Computed values

When Ca2YTaO6 [R3] is calculated with r2SCAN meta-GGA, the magnetic moment is 0.00 μB/atom.
When CsRb3NaI3 [Pm-3m] is calculated with r²SCAN+rVV10, the magnetic moment is 0.00 μB/atom.
When SrAu2Si2 [I4/mmm] is calculated with DFT (PBE), the magnetic moment is 0.00 μB/atom.
We ran HSE06 hybrid DFT on NaAlSiC2 [P3m1] and found that its magnetic moment is 0.00 μB/atom.
When MnVO(PO4) [C2/c] is calculated with r²SCAN+rVV10 (remark: the magnetic order is undecided), the magnetic moment is 0.00 μB/atom.
When RaMn2OsO6 [P1] is calculated with r2SCAN meta-GGA, the magnetic moment is 0.00 μB/atom.
We ran r²SCAN+rVV10 on LiI7O18 [P3] and found that its magnetic moment is 0.00 μB/atom.
We ran r²SCAN+rVV10 on CsMnSb [P4/nmm] and found that its magnetic moment is 0.00 μB/atom.
When HgIn2Te4 [I-42m] is calculated with DFT (PBE), the magnetic moment is 0.00 μB/atom.
We ran r²SCAN+rVV10 on EuOBr [P4/nmm] (remark: the magnetic order is undecided) and found that its magnetic moment is 2.00 μB/atom.
When SrCdSe2 [R3m] is calculated with r²SCAN+rVV10, the magnetic moment is 0.00 μB/atom.
We ran r2SCAN meta-GGA on BeHfN2 [P21/c] and found that its magnetic moment is 0.00 μB/atom.
We ran r2SCAN meta-GGA on RuIrZn2 [P4/mmm] and found that its magnetic moment is 0.52 μB/atom.
When CrWCl6 [P-31m] is calculated with r²SCAN+U+rVV10, the magnetic moment is 0.00 μB/atom.
We ran r2SCAN meta-GGA on W2TeSeS2 [Pmn21] and found that its magnetic moment is 0.00 μB/atom.
When HfBe2 [P6/mmm] is calculated with DFT (PBE), the magnetic moment is 0.00 μB/atom.